Simulation summary

At the MACE-MPA-0 (machine-learned potential) level, InGa4As2Sb3 in I-4m2 shows a shear modulus (VRH average) of 24.06 GPa, a Young's modulus (Voigt–Reuss–Hill average) of 61.92 GPa, a C11 of 84.42 GPa, a C12 of 18.77 GPa, a C13 of 39.38 GPa and a C33 of 71.97 GPa. At the PET-OMAD-S (machine-learned potential) level, YScGe2 in Pmc2_1 shows a shear modulus (VRH average) of 54.18 GPa, a Young's modulus (Voigt–Reuss–Hill average) of 134.6 GPa, a νH of 0.242, a longitudinal sound speed in the polycrystalline material of 5.291 km/s, a transverse wave speed cT in a polycrystalline solid of 3.086 km/s and a Debye temperature from elastic constants of 373.1 K. At the PET-MAD-S 1.6 (machine-learned potential) level, RuPtP in F-43m shows a shear modulus (VRH average) of 92.93 GPa, a Young's modulus (Voigt–Reuss–Hill average) of 246.9 GPa, a C11 of 471.4 GPa, a C12 of 124.7 GPa, a C44 of 59.56 GPa and a νH of 0.329. At the PET-OMAD-S (machine-learned potential) level, Mg3ZrAu2 in Pmc2_1 (remark: doubtful: it relaxed to a cell whose proportions differ from the given one's by over 8%) shows a shear modulus (VRH average) of 19.43 GPa, a Young's modulus (Voigt–Reuss–Hill average) of 53.01 GPa, a νH of 0.364, a longitudinal sound speed in the polycrystalline material of 3.361 km/s, a transverse wave speed cT in a polycrystalline solid of 1.555 km/s and a Debye temperature from elastic constants of 194.7 K. According to PET-MAD-S 1.6 (machine-learned potential), ZnCd5Se3S3 in Pm has a shear modulus (VRH average) of 17.32 GPa, a Young's modulus (Voigt–Reuss–Hill average) of 47.10 GPa, a highest Γ-point phonon frequency of the simulation cell of 300.8 cm⁻¹, a νH of 0.360, a longitudinal sound speed in the polycrystalline material of 3.929 km/s and a transverse wave speed cT in a polycrystalline solid of 1.839 km/s. According to PET-MAD-S 1.6 (machine-learned potential), MgPd7Sb2As2 in C2/m has a shear modulus (VRH average) of 30.86 GPa, a Young's modulus (Voigt–Reuss–Hill average) of 84.08 GPa, a νH of 0.362, a longitudinal sound speed in the polycrystalline material of 4.118 km/s, a transverse wave speed cT in a polycrystalline solid of 1.914 km/s and a Debye temperature from elastic constants of 240.1 K. At the MACE-MPA-0 (machine-learned potential) level, Ta5Ru6Pt in Immm shows a shear modulus (VRH average) of 108.5 GPa, a Young's modulus (Voigt–Reuss–Hill average) of 287.3 GPa, a νH of 0.323, a longitudinal sound speed in the polycrystalline material of 5.275 km/s, a transverse wave speed cT in a polycrystalline solid of 2.696 km/s and a Debye temperature from elastic constants of 358.3 K. At the PET-OMat-S (machine-learned potential) level, PdAu2Ag5 in Pbam shows a shear modulus (VRH average) of 26.91 GPa, a Young's modulus (Voigt–Reuss–Hill average) of 74.34 GPa and a νH of 0.381. According to PET-OMat-S (machine-learned potential), La2YB6 in R-3m has a shear modulus (VRH average) of 115.3 GPa, a Young's modulus (Voigt–Reuss–Hill average) of 259.3 GPa, a highest Γ-point phonon frequency of the simulation cell of 607.4 cm⁻¹, a mixing enthalpy with respect to P6/mmm YB2 and P6/mmm LaB2 of 50.27 meV per atom, a νH of 0.124 and a longitudinal sound speed in the polycrystalline material of 6.684 km/s. According to MACE-MPA-0 (machine-learned potential), Sr5Se4Te in I4/m has a shear modulus (VRH average) of 26.00 GPa, a Young's modulus (Voigt–Reuss–Hill average) of 63.75 GPa, a C11 of 81.90 GPa, a C12 of 20.17 GPa, a C13 of 14.38 GPa and a C33 of 87.13 GPa. According to PET-OMat-S (machine-learned potential), HfTiGe4 in C2/m has a shear modulus (VRH average) of 58.50 GPa, a Young's modulus (Voigt–Reuss–Hill average) of 147.7 GPa, a νH of 0.263, a longitudinal sound speed in the polycrystalline material of 4.686 km/s, a transverse wave speed cT in a polycrystalline solid of 2.658 km/s and a Debye temperature from elastic constants of 340.4 K. According to PBEsol, CuCdGaS3 in Cm has a shear modulus (VRH average) of 27.47 GPa, a Young's modulus (Voigt–Reuss–Hill average) of 73.44 GPa, a νH of 0.337, a longitudinal sound speed in the polycrystalline material of 4.882 km/s, a transverse wave speed cT in a polycrystalline solid of 2.424 km/s and a Debye temperature from elastic constants of 297.2 K. At the MACE-MPA-0 (machine-learned potential) level, Ti2CO in P4/mmm shows a shear modulus (VRH average) of 167.8 GPa, a Young's modulus (Voigt–Reuss–Hill average) of 418.2 GPa, a mixing enthalpy with respect to Fm-3m TiC and Fm-3m TiO of -141.1 meV per atom, a νH of 0.246, a longitudinal sound speed in the polycrystalline material of 9.816 km/s and a transverse wave speed cT in a polycrystalline solid of 5.694 km/s. At the MACE-MPA-0 (machine-learned potential) level, AgCd2TlS4 in I-42m shows a shear modulus (VRH average) of 11.71 GPa, a Young's modulus (Voigt–Reuss–Hill average) of 32.37 GPa, a C11 of 53.85 GPa, a C12 of 42.65 GPa, a C13 of 42.00 GPa and a C33 of 49.96 GPa. According to PET-MAD-S 1.6 (machine-learned potential), Ta4GaTe2Se2S4 in Imm2 has a shear modulus (VRH average) of 17.52 GPa, a Young's modulus (Voigt–Reuss–Hill average) of 47.73 GPa, a highest Γ-point phonon frequency of the simulation cell of 365.6 cm⁻¹, a νH of 0.362, a longitudinal sound speed in the polycrystalline material of 3.316 km/s and a transverse wave speed cT in a polycrystalline solid of 1.540 km/s. According to PET-OMat-S (machine-learned potential), YScCSe in P6_3mc has a shear modulus (VRH average) of 70.56 GPa, a Young's modulus (Voigt–Reuss–Hill average) of 172.4 GPa, a C11 of 191.3 GPa, a C12 of 57.11 GPa, a C13 of 55.80 GPa and a C33 of 211.1 GPa. According to PET-OMAD-S (machine-learned potential), LaRh2P2 in I4/mmm has a shear modulus (VRH average) of 55.97 GPa, a Young's modulus (Voigt–Reuss–Hill average) of 149.5 GPa, a C11 of 206.3 GPa, a C12 of 113.0 GPa, a C13 of 123.7 GPa and a C33 of 240.9 GPa. At the SevenNet-0 (machine-learned potential) level, Cu2SnTe2S in Cc shows a shear modulus (VRH average) of 9.64 GPa, a Young's modulus (Voigt–Reuss–Hill average) of 27.11 GPa, a highest Γ-point phonon frequency of the simulation cell of 269.9 cm⁻¹, a mixing enthalpy with respect to Cc Cu2SnS3 and Cc Cu2SnTe3 of 17.70 meV per atom, a νH of 0.406 and a longitudinal sound speed in the polycrystalline material of 3.288 km/s. According to PET-OMat-S (machine-learned potential), BaRh2In in P6_3/mmc has a shear modulus (VRH average) of 21.07 GPa, a Young's modulus (Voigt–Reuss–Hill average) of 56.42 GPa, a C11 of 143.9 GPa, a C12 of 75.40 GPa, a C13 of 17.35 GPa and a C33 of 72.74 GPa. At the EAM (force field) level, Ti2Mo6Al in C2/m shows a shear modulus (VRH average) of 78.66 GPa, a Young's modulus (Voigt–Reuss–Hill average) of 203.8 GPa, a νH of 0.295, a longitudinal sound speed in the polycrystalline material of 5.859 km/s, a transverse wave speed cT in a polycrystalline solid of 3.157 km/s and a Debye temperature from elastic constants of 413.6 K. At the PET-MAD-S 1.6 (machine-learned potential) level, CaMg4Sn3 in P4/mmm shows a shear modulus (VRH average) of 16.77 GPa, a Young's modulus (Voigt–Reuss–Hill average) of 44.41 GPa, a C11 of 90.28 GPa, a C12 of 9.69 GPa, a C13 of 24.99 GPa and a C33 of 79.60 GPa. According to PET-MAD-S 1.6 (machine-learned potential), Lu4SeS3 in Pm-3m has a shear modulus (VRH average) of 49.64 GPa, a Young's modulus (Voigt–Reuss–Hill average) of 128.3 GPa, a highest Γ-point phonon frequency of the simulation cell of 268.2 cm⁻¹, a mixing enthalpy with respect to Fm-3m LuS and Fm-3m LuSe of 23.25 meV per atom, a νH of 0.293 and a longitudinal sound speed in the polycrystalline material of 4.325 km/s. At the MACE-MPA-0 (machine-learned potential) level, La2CoAlO6 in R-3 shows a shear modulus (VRH average) of 30.99 GPa, a Young's modulus (Voigt–Reuss–Hill average) of 86.53 GPa, a C11 of 218.6 GPa, a C12 of 111.8 GPa, a C13 of 81.45 GPa and a C33 of 260.7 GPa. At the PET-OMat-S (machine-learned potential) level, NaCaNi4In4 in P-1 shows a shear modulus (VRH average) of 21.82 GPa, a Young's modulus (Voigt–Reuss–Hill average) of 58.18 GPa, a highest Γ-point phonon frequency of the simulation cell of 245.8 cm⁻¹, a mixing enthalpy with respect to C2/m NaNi2In2 and C2/m CaNi2In2 of -0.572 meV per atom, a νH of 0.333 and a longitudinal sound speed in the polycrystalline material of 3.764 km/s.